Task: estimate the r2SCAN meta-GGA result for a N_i-B_Ga pair in hexagonal GaN (charge -1, Cs symmetry, local vibrational mode: the 8th highest of 10, in a phonon gap).
Answer: KE(defect B)/KE(mode) 0.55, fractional contribution to the kinetic energy of the mode from one nitrogen atom located 1.70 Å from the defect boron 0.12, fractional contribution to the kinetic energy of the mode from one nitrogen atom located 1.69 Å from the defect boron 0.11, kinetic energy fraction of the mode localized on a N atom near the defect 0.02 and angle of the mode eigenvector to the crystallographic c axis at the defect's boron atom 86 °